formula & space group & system & theory & B$_{0}$ [GPa] \\
\hline
CoFePt & Pnma, orthorhombic & same cell size and shape as FeCoNi & PET-OMat-S (machine-learned potential) & 457 \\
AlMo5 & Cmmm & - & SevenNet-l3i5 (machine-learned potential) & 221 \\
InV$_{3}$ & Cmcm, orthorhombic & same cell size and shape as V$_{3}$Al & PBEsol & 237 \\
AsCo$_{4}$P$_{3}$Te$_{4}$ & Cm, monoclinic & - & PET-MAD-S 1.6 (machine-learned potential) & 119 \\
GeHfMg$_{4}$O$_{8}$ & C2/m, monoclinic & - & SevenNet-l3i5 (machine-learned potential) & 136 \\
Fe3CoPdMn & P3m1 & - & PET-OMat-S (machine-learned potential) & 128 \\
Al$_{2}$Cd$_{3}$Sr & P6/mmm, hexagonal & - & HSE06 & 46 \\
TaZn$_{3}$ & P$\bar{6}$m2, hexagonal & - & PET-OMat-S (machine-learned potential) & 99 \\
K$_{2}$SiH$_{6}$ (potassium hexahydridosilicate) & Fm$\bar{3}$m, cubic & - & PBEsol & 22 \\
Co$_{8}$MoV & P4/m, tetragonal & - & SevenNet-0 (machine-learned potential) & 229 \\
N$_{3}$Zr$_{4}$ & R3m, rhombohedral & - & MACE-MPA-0 (machine-learned potential) & 182 \\
C$_{2}$N$_{2}$Te$_{4}$ & P2$_{1}$/c, monoclinic & - & PET-MAD-S 1.6+D3(BJ) (machine-learned potential) & 10 \\
Au$_{2}$Nb & Fd$\bar{3}$m, cubic & - & PET-OMat-S (machine-learned potential) & 147 \\
MnO$_{6}$Sc$_{2}$Zr & R3, rhombohedral & - & rigid-ion Morse (force field) & 176 \\
CrH$_{6}$La & R$\bar{3}$m, rhombohedral & - & PBEsol & 58 \\
CdKLiS$_{2}$ & C2/m, monoclinic & - & SevenNet-0 (machine-learned potential) & 27 \\
Al$_{3}$O$_{7}$V & R3m, rhombohedral & - & PET-MAD-S 1.6 (machine-learned potential) & 162 \\
S$_{4}$Se$_{2}$Sn$_{3}$Zn$_{3}$ & C2/m, monoclinic & - & PET-MAD-S 1.6 (machine-learned potential) & 56 \\
BeCuGaS$_{3}$ & Cc, monoclinic & - & MACE-MPA-0+D3(BJ) (machine-learned potential) & 85 \\
CoPtSi$_{4}$ & P4/mmm, tetragonal & - & PBEsol & 178 \\
BaYbCu2Se2F2 & P4mm & - & SevenNet-l3i5 (machine-learned potential) & 56 \\
Fe$_{7}$Pt & Pmmm, orthorhombic & same cell size and shape as Fe$_{7}$Ni & PBEsol & 256 \\
Sc$_{3}$Sn & Pm$\bar{3}$m, cubic & same cell size and shape as Ti$_{3}$Sn & LDA & 164 \\
AgCo$_{4}$Ir$_{3}$ & Cm, monoclinic & - & PET-OMat-S (machine-learned potential) & 209 \\